CaMnO2Cl in C2/m
functional: HSE06
calculated least direct gap: 3.03 eV

RbNdP4O12 in C2/c
functional: HSE06
remark: 4f levels left out
calculated least direct gap: 7.41 eV